Calculated properties

We ran HSE06 on r2SCAN geometries on an O atom (bonded to 2 Ga and 1 Zn; 3.08 Å from the defect) at an O vacancy (charge +2; the missing O was bonded to 2 Ga and 2 Zn; nearest metals Ga at 2.2 Å, Ga at 2.4 Å, Zn at 2.5 Å, Zn at 2.7 Å and Ga at 3.0 Å) in amorphous GaZnO_x (Ga/Zn = 5/1) (remark: such values missed their lab check; a learned potential made the glass; includes a lasting rearrangement of the glass) and found that its oxygen-17 quadrupolar coupling C_Q is 5.70 MHz.